First-principles data

r2SCAN+rVV10 run on tetragonal lead sulfide (PbS) [I4/mmm] finished: bulk modulus = 60 GPa [expt.: PbS (galena, Fm-3m): bulk modulus 52.88 GPa (298 K)]